BaI2·2H2O (C2/c): calculated and measured properties

Density
- calculated, r2SCAN: 4.18 g/cm³
- calculated, r2SCAN+rVV10: 4.31 g/cm³
- calculated, HSE06: 4.13 g/cm³
- lab: 4.205 g/cm³

Formation energy
- calculated, r2SCAN: -1.425 eV/atom
- calculated, r2SCAN+rVV10: -1.45 eV/atom
- calculated, HSE06: -1.397 eV/atom
- lab: -1218 kJ/mol for BaI2(H2O)2, or -1.403 eV/atom (formation enthalpy, monoclinic, 298 K)